Calculated properties

PBE+D3 predicts that monoclinic SnGeS2Se2 [Pm] (remark: doubtful: it includes the strain energy of another functional's geometry) has a formation enthalpy of -0.3 eV atom⁻¹.
PBE+D3 predicts that a Se-on-Cl substitution (Se(Cl)) in cubic antiperovskite Na3OCl (1 in 8) has a net spin magnetization integrated over the cell of 1 Bohr magnetons and a largest single-site spin moment (m_max) of 0.226 Bohr magnetons.
r²SCAN gives the neutral N vacancy (V(N)) in cubic Sc3AlN4 [P-43m] (32-atom cell) an average outward movement of the atoms coordinating the defect site of 0.031 Å and a largest displacement of a host atom of 0.108 Å.
PBE+D3(BJ) predicts that HfTeS2 [P21/m] has a DOS within ~0.2 eV of E_F of 0.070 states/eV per atom.
GGA-PBEsol gives a (11-20)-oriented surface of hexagonal yttrium oxide [P-3m1] (5.5 Å film) an ionization energy of 3.8 eV.
GGA-PBEsol gives a (11-20)-oriented surface of rhombohedral Tl3AsSe3 (thallium arsenic selenide) [R3m] (4.9 Å film) a surface energy per unit area of 0.2 J/m².
GGA-PBE predicts that L12 PdPt3 has a Debye temperature from elastic constants of 240.8 K.
PET-OMAD-S+D3(BJ) (machine-learned potential) gives an As-on-Te substitution (As(Te)) (next to 1 Cd and 3 Mg) in hexagonal MgCdZnTe3 [P63mc] (1 in 18) a substitutional energy of 1.4 eV.
PBE+D3 gives La4SeSO12 [C2] (remark: doubtful: it includes the strain energy of another functional's geometry) an E_mix (ref. La2SO6 and La2SeO6, both C2/c) of 2.363 meV/atom.
GGA-PBE gives a (11-20)-oriented surface of trigonal HfTa2O6 [P-3m1] (3.6 Å film) (remark: doubtful: it includes the strain energy of another functional's geometry) a surface energy per unit area of 0.6 J/m².
GGA-PBEsol gives a Br-on-S substitution (Br(S)) in trigonal Hf2SSe2Te [P3m1] (under +1.2% of biaxial strain in the (0001) plane (on the ordered crystal's own axes), 1 in 4) (remark: doubtful: it includes the strain energy of another functional's geometry) a substitutional energy of 0.4 eV.
GGA-PBEsol predicts that a sheet of NbWS2Se2 [Cm] (1 layer) (remark: doubtful) has a work function φ of 5.4 eV.
rev-vdW-DF2 predicts that hexagonal In2Ga3BN6 [P-6] has a mean atomic volume of 16 Å3/atom.
RPBE gives the (11-20) surface of Al2NP [R3m] (6.9 Å film) a calculated lowest direct band-gap energy E_dir of 1.444 eV.
HSE06@PBE gives C substituting for N in Ge3N4 [I-43d] (1 in 16) a calculated maximum gap around the Fermi energy of 2.176 eV, a calculated energy gap between occupied and unoccupied states of 2.176 eV, a net spin magnetization integrated over the cell of 1 Bohr magnetons and a largest single-site spin moment (m_max) of 0.235 Bohr magnetons.
r2SCAN+D3(BJ) gives β-gallium(II) sulfide [P63/mmc] a calculated lowest direct band-gap energy E_dir of 2.081 eV. Experiment gives it a smallest direct gap of 3.05 eV (hexagonal).
DFT-LDA predicts that the (110) surface of B2 ScAg [Pm-3m] (7.3 Å film) (remark: doubtful: it includes the strain energy of another functional's geometry) has a surface energy per unit area of 1.3 J/m².
GGA-PBEsol predicts that neutral Hf on the Ti site (Hf(Ti)) (site 1 of 2) in monoclinic HfZrTi2O8 [P2] (24-atom cell, from the pure elements) has a ΔE_f of -0.8 eV.
MACE-MPA-0 (machine-learned potential) predicts that Ti2SiGe [C2/m] (remark: doubtful) has a K_0 of 118 GPa.
GGA-PBEsol gives trigonal MgZnO2 [P3m1] an elastic stiffness constant C44 of 43.06 GPa, a ν_VRH of 0.352, a polycrystalline longitudinal sound velocity of 6.634 km/s, a polycrystalline shear wave velocity of 3.167 km/s and a Debye temperature from elastic constants of 465.5 K.
r²SCAN gives trigonal Ga2AlP2As [P3m1] a lattice parameter along the a axis of 3.910 Å, a lattice parameter c of 9.582 Å, a volumetric mass density of 3.970 g/cm^3, a mean nearest-neighbour distance of 2.377 Å and a shortest interatomic distance d_min of 2.357 Å.
PBE+D3 predicts that monoclinic SnSi2O6 [C2] has a calculated VBM–CBM gap of 3.3 eV.
GGA-PBE predicts that monoclinic CaV2O6 (calcium metavanadate) [C2/m] has a calculated lowest direct band-gap energy E_dir of 2.782 eV.
GGA-PBEsol predicts that the neutral Li interstitial (Li(i)) in trigonal InGaAl2P4 [P3m1] (32-atom cell) has a largest displacement of a host atom of 0.110 Å.
GGA-PBEsol gives a (11-20)-oriented surface of hexagonal RhCo [P-6m2] (5.2 Å film) a DOS within ~0.2 eV of E_F of 1.452 states/eV per atom, a near-E_F spin polarization of -35.42 % and a largest single-site spin moment (m_max) of 2.012 Bohr magnetons.
DFT-LDA gives Sc2Ge2Se2S3 [P3m1] a m_e* of 0.34 m_e.
r²SCAN gives triclinic Cs4SnGeI7Cl5 [P1] (remark: doubtful) a hole effective mass (harmonic mean over directions) of 0.922 m_e.
r²SCAN predicts that a sheet of Nb2MoWSe8 has a CBM depth below vacuum of 5.6 eV.
PW91 gives a (100)-oriented surface of tetragonal Ga2AlPAs2 [I-4m2] (7.9 Å film) an ionization energy of 5.2 eV.
GGA-PBE predicts that Hg substituting for Pt in PtAsCu6 [Fm-3m] (1 in 4) has a DOS within ~0.4 eV of E_F of 0.375 states/eV per atom.
SevenNet-0 (machine-learned potential) gives a (11-20)-oriented surface of rhombohedral ScZnInO4 [R3m] (6.8 Å film) a surface energy per unit area of 1.0 J/m².
PBE+D3 predicts that the (11-20) surface of InAlN2 [P3m1] (8.3 Å film) (remark: doubtful: it includes the strain energy of another functional's geometry) has a surface energy per unit area of 1.6 J/m².